[DFT-r2SCAN] gallium monophosphide in F-43m, cubic, Frank partial bounding an intrinsic stacking fault, Burgers vector 1/3⟨111⟩, line along ⟨110⟩, fault plane (111), core structure: 5/7 ring, with every atom fourfold, dipole array with cores 16 Å apart (remark: not checked against measurements): minimum Voronoi atomic volume deviation from the bulk value in the P dislocation core = -10.3 %, max. ΔV/V_bulk of the atomic Voronoi cells at the P core = 9.7 %